Simulation summary

Au₂InSb (space group P4/mmm, tetragonal), -0.5% [100] uniaxial strain
functional: DFT-PBEsol
remark: doubtful: the k-mesh, or the interpolation on it, may be too coarse
energy relative to the unstrained cell: 0.088 meV/atom
uniaxial stress, positive in tension: -0.175 GPa

InZn₄Cu₅ (space group P4/mmm, tetragonal), +0.8% [110] uniaxial strain
functional: DFT-r2SCAN
volume: 13.3 Å³/atom

Ru₂WTiSi₄ (space group P2/m, monoclinic)
functional: DFT-r2SCAN
volume: 14.0 Å³/atom

Co₂Y₂LaB₂O₃ (space group I4/mmm, tetragonal)
functional: PET-OMat-S (machine-learned potential)
volume: 12.6 Å³/atom

C8H4N2S2 (space group P21/c), at 4.5 GPa
functional: HSE06+D3
mean electron mass: 3.93 m_e

MgCaRb₂Sb₂ (space group P4̄m2, tetragonal), -0.5% [001] uniaxial strain
functional: DFT-HSE06
remark: doubtful
hole mass (harmonic mean over directions): 0.800 m_e

Ni₅Fe₂Cr (space group I4/mmm, tetragonal)
functional: DFT-PBEsol
remark: doubtful
lattice constant a: 4.925 Å
lattice constant c: 7.087 Å
density: 8.832 g/cm³
mean distance to the nearest neighbour: 2.462 Å
shortest distance from Fe to its first shell of neighbours: 2.462 Å
longest distance from Fe to its first shell of neighbours: 2.484 Å

GaIn₅P₃As₃ (space group Cm, monoclinic)
functional: MACE-MPA-0 (machine-learned potential)
energy of formation: -0.26 eV/atom

ordered HgGa₀.₅Al₀.₅Cl₂ (space group Cm, monoclinic)
functional: DFT-r2SCAN
energy of formation: -1.07 eV/atom

Pd₄MnSc₅ (space group P4/mmm, tetragonal), ↑↓↑↓ spin stacking of (110) planes
functional: PBEsol+SOC
net moment: 0.00 μB/atom

stannite HgCu₂SiTe₄ (space group I4̄2m, tetragonal), -2% [100] uniaxial strain
functional: r2SCAN50
computed smallest direct gap: 2.988 eV

SnRh₂Np₂ (space group P4/mbm, tetragonal)
functional: optPBE-vdW
energy of formation: -0.41 eV/atom

Pt2Si (space group P63/mmc)
functional: DFT-r2SCAN
density: 15.41 g/cm³
mean distance to the nearest neighbour: 2.492 Å
lattice constant a: 4.028 Å
lattice constant c: 6.413 Å
mean distance from the Pt site to its first shell of neighbours: 2.782 Å
lab value: Pt2Si (I4/mmm): density 16.268 g/cm³ (X-ray)

RuTi₆TeSe (space group P6̄2c, hexagonal)
functional: DFT-HSE06
remark: doubtful: it includes the strain energy of another functional's geometry
energy of formation: -0.60 eV/atom

Hg₃PbS₂Se₂ (space group Pmm2, orthorhombic), Amm2 configuration
functional: DFT (LDA)
remark: doubtful: it includes the strain energy of another functional's geometry
energy relative to the Fmm2 order: 16.11 meV/atom

GeI3F (space group Pnma), at 4.5 GPa
functional: rVV10
computed band gap: 1.10 eV

Fe5Si (space group P-62m), -0.5% biaxial strain in the (0001) plane
functional: BLYP
remark: doubtful
energy relative to the unstrained cell: 0.430 meV/atom
mean in-plane stress, positive in tension: -1.512 GPa

NiZnAs (space group Pmn21)
functional: DFT-r2SCAN
energy of formation: -0.19 eV/atom

Ag₂BaSiSe₂Te₂ (space group Fmm2, orthorhombic)
functional: PET-OMAD-S (machine-learned potential)
lowest optical phonon at the zone centre (negative if imaginary): -36.68 cm⁻¹

OsMo₂Te₄ (space group P1̄, triclinic)
functional: DFT-r2SCAN
mean electron mass: 0.75 m_e

Cu₂BaSiSe₄ (space group I222, orthorhombic), -0.8% [100] uniaxial strain
functional: DFT-PBEsol
computed band gap: 0.42 eV
lab value: unstrained Cu2BaSiSe4 (trigonal): band gap 2.62 eV (single crystal)

CdAuAgSiS₄ (space group I4̄, tetragonal)
functional: BLYP
hole mass (harmonic mean over directions): 0.899 m_e

Y6Ga2N (space group Fm-3m)
functional: DFT-PBEsol
lowest optical phonon at the zone centre (negative if imaginary): 26.28 cm⁻¹

RuZrTi₂N₄ (space group P6̄m2, hexagonal)
functional: PET-MAD-S 1.6 (machine-learned potential)
volume: 10.4 Å³/atom